Simulation summary

| crystal | symmetry | system | theory | remark | result |
|---|---|---|---|---|---|
| monoclinic hafnium(IV) oxide | No. 14 | hafnium vacancy, total magnetic moment 0 μB for q = -2 and 1 μB for q = -3, metastable configuration at q = -3 | HSE06 | one charge is never the lowest (negative U); the carrier changes its orbital on the way; one vibration describes it poorly; from an extrapolated curve; such barriers missed their lab check, and real ones can be far lower | classical e⁻ capture barrier (CCD curve crossing, q<sub>initial</sub> = -2) 0.14 eV; Marcus barrier for electron capture in charge state -2 0.00 eV |
| gallium mononitride | - | substitutional mercury on the gallium site, net spin moment: 2 μB for charge +1, 1 μB for charge 0 | HISS | such barriers missed their lab check, and real ones can be far lower | classical hole capture barrier at charge 0 from the configuration coordinate diagram 0.00 eV; nonradiative hole capture barrier in the Marcus approximation, charge state 0 before capture 0.00 eV |
| α-quartz silicon(IV) oxide | - | gold interstitial, total magnetic moment 1 μB for q = 0 and 0 μB for q = -1, metastable configuration at q = 0 | r2SCAN | one charge is never the lowest (negative U); such barriers missed their lab check, and real ones can be far lower | classical hole capture barrier at charge -1 from the configuration coordinate diagram 1.00 eV; nonradiative hole capture barrier in the Marcus approximation, charge state -1 before capture 0.57 eV |
| beta-trisilicon tetranitride | - | platinum interstitial, net spin moment: 0 μB for charge +2, 1 μB for charge +1 | HSE06 | the spin is unsure; a lower electronic state was found; such barriers missed their lab check, and real ones can be far lower | classical hole capture barrier at charge +1 from the configuration coordinate diagram 0.00 eV; nonradiative hole capture barrier in the Marcus approximation, charge state +1 before capture 0.00 eV |
| InGaZnO4 | P2/m | Re on Ga's site, with its cations ordered, net spin 2 μB at charge +2 and 3 μB at charge +1 | DD-r²SCAN | from an extrapolated curve; such barriers missed their lab check, and real ones can be far lower | classical e⁻ capture barrier (CCD curve crossing, q<sub>initial</sub> = +2) 0.07 eV; Marcus barrier for electron capture in charge state +2 0.07 eV; classical hole capture barrier at charge +1 from the configuration coordinate diagram 0.62 eV; nonradiative hole capture barrier in the Marcus approximation, charge state +1 before capture 0.55 eV |
| monoclinic ZrO2 | P21/c | vacancy of O, on the O site with 3 Zr neighbours at a mean 2.09 Å, net spin 1 μB at charge +1 and 0 μB at charge 0, in a metastable form at charge 0 | r2SCAN | the host also self-traps holes; such barriers missed their lab check, and real ones can be far lower | classical hole capture barrier at charge 0 from the configuration coordinate diagram 1.92 eV; nonradiative hole capture barrier in the Marcus approximation, charge state 0 before capture 2.08 eV |
| elemental silicon | - | arsenic-vacancy complex, net spin moment: 1 μB for charge 0, 0 μB for charge -1 | HSE06 | the spin is unsure; such barriers missed their lab check, and real ones can be far lower | classical e⁻ capture barrier (CCD curve crossing, q<sub>initial</sub> = 0) 0.06 eV; Marcus barrier for electron capture in charge state 0 0.00 eV |
| 4H-carborundum | - | nitrogen interstitial, total magnetic moment 1 μB for q = 0 and 0 μB for q = -1, metastable configuration at q = -1 | HSE06 | from an extrapolated curve; such barriers missed their lab check, and real ones can be far lower | classical hole capture barrier at charge -1 from the configuration coordinate diagram 0.78 eV |